First-principles data

Crystal	Space group	Case	Functional	Remark	Work function Φ [eV]
BiCuO3(100) slab	Pnma	slab thickness = 13.2 Å	HISS	-	5.22
CrSnAgSe3(110) slab	Cmcm	slab thickness = 10.8 Å	r2SCAN meta-GGA	doubtful	5.25
Ta4Ga2N	Pbam	(100) surface, 10.8 Å film	r2SCAN+SOC	-	4.41
ZrTaC	C2/m	(110) surface, 6.1 Å film	r2SCAN+SOC	-	2.93
GaCoGe(100) slab	P4/nmm	slab thickness = 5.9 Å	DFT (PBEsol)	-	4.87
Cu4Ag(001) slab	C2/m	slab thickness = 4.1 Å	MS1	-	4.25
Co2Cu2In3Sb3(11-20) slab	P3m1	slab thickness = 4.1 Å	DFT (PBEsol)	-	4.30
Mo5Ta2(0001) slab	R-3m	slab thickness = 12.8 Å	v2-sregTM	-	3.96
Fe2Ge	P-62m	(10-10) surface, 11.4 Å film	r2SCAN meta-GGA	-	4.63
HfZr2Cu	P4/mmm	(110) surface, 11.1 Å film	optB88-vdW	-	4.02
L21 SnNi2Hf(110) slab	-	slab thickness = 6.6 Å	r2SCAN+rVV10	-	4.31
BaPt3	R-3m	(10-10) surface, 3.9 Å film	DFT-LDA	-	2.97
Cu2SrAsSb(100) slab	P4/nmm	slab thickness = 6.6 Å	DFT (PBEsol)	-	4.07
ZrCo2Ge2(100) slab	I4/mmm	slab thickness = 5.7 Å	HSE06 hybrid DFT	-	4.41
Sn2Zn2Sr(100) slab	P21/m	slab thickness = 14.0 Å	DFT (PBEsol)	-	3.73
La4AsTe3(10-10) slab	R-3m	slab thickness = 6.4 Å	DFT (PBEsol)	-	2.97
Cu6Au5Pt(001) slab	Immm	slab thickness = 11.8 Å	r2SCAN meta-GGA	-	4.78
Ca2In2Bi3	-	(001) film, about 10 Å thick ({0001} on the underlying hexagonal axes), with Cd for the outermost In	r2SCAN meta-GGA	-	4.98
CuNiLa2O6	-	(11-20) surface slab, ~11 Å thick, outermost O replaced by N	r2SCAN meta-GGA	doubtful	5.18
WFe5Al4	P4/mmm	(110) surface, 8.1 Å film	r2SCAN meta-GGA	-	4.51
V3Zn2N	P4132	(001) surface, 6.5 Å film	r2SCAN meta-GGA	-	4.06
InCuAu2(100) slab	I4/mmm	slab thickness = 6.3 Å	r2SCAN meta-GGA	-	4.53
ZnCuLa2Si2(11-20) slab	P-6m2	slab thickness = 8.3 Å	optPBE-vdW	-	3.63
Pd8Mo(110) slab	I4/mmm	slab thickness = 11.6 Å	TM	-	4.87